{"compound": "ordered BaAl0.5Ga0.5SnH", "space_group": "P3m1, no. 156", "system": "+1.5% uniaxial strain along [0001]", "method": "GLLB-SC", "hole mass (harmonic mean over directions) [m_e]": 0.103}
{"compound": "ordered Cd0.5Hg0.25Zn0.25S", "space_group": "Pm, no. 6", "system": "-3% biaxial strain in the (001) plane", "method": "r2SCAN", "hole mass (harmonic mean over directions) [m_e]": 0.365, "energy relative to the unstrained cell [meV/atom]": 12.35, "mean in-plane stress, positive in tension [GPa]": -2.626}
{"compound": "C2H8Cl2N4Te2Zn", "space_group": "P-1", "method": "mBJ", "remark": "doubtful", "hole mass (harmonic mean over directions) [m_e]": 3.760}
{"compound": "KAlSeTe", "space_group": "P2221, no. 17", "method": "r2SCAN", "hole mass (harmonic mean over directions) [m_e]": 0.591, "energy relative to the I212121 order [meV/atom]": -5.535}
{"compound": "GaBiSe2", "space_group": "R-3m, no. 166", "method": "GAM", "remark": "doubtful: the gap is so narrow that the bands may be inverted", "hole mass (harmonic mean over directions) [m_e]": 0.119}
{"compound": "CAl4Cl6O", "space_group": "R3m, no. 160", "system": "at 1 GPa", "method": "HSE06+D3", "remark": "doubtful", "hole mass (harmonic mean over directions) [m_e]": 1.342}
{"compound": "NaBaTiBiO6", "space_group": "F-43m", "system": "+1% biaxial strain in the (001) plane, other dimensions held", "method": "HSE06", "remark": "doubtful", "hole mass (harmonic mean over directions) [m_e]": 1.288}
{"compound": "R-Nb2O5", "system": "-1.2% uniaxial strain along [001]", "method": "PBEsol", "hole mass (harmonic mean over directions) [m_e]": 1.932, "energy relative to the unstrained cell [meV/atom]": 1.573, "uniaxial stress, positive in tension [GPa]": -2.995}
{"compound": "NaLiBeGeSe4", "space_group": "I-4, no. 82", "system": "-1% uniaxial strain along [001]", "method": "r2SCAN", "hole mass (harmonic mean over directions) [m_e]": 0.649}
{"compound": "ordered Zr0.5Ti0.5O2", "space_group": "Pmmm, no. 47", "system": "+2.4% uniaxial strain along [010], other dimensions held", "method": "LDA", "hole mass (harmonic mean over directions) [m_e]": 2.429}
{"compound": "C3H6N10O3", "space_group": "P1, no. 1", "system": "at 8 GPa", "method": "r2SCAN+D3(BJ)", "remark": "doubtful", "hole mass (harmonic mean over directions) [m_e]": 1.779}
{"compound": "AlGaS2", "space_group": "Cm", "system": "on the lattice of AlGaSe2", "method": "rVV10", "hole mass (harmonic mean over directions) [m_e]": 0.714}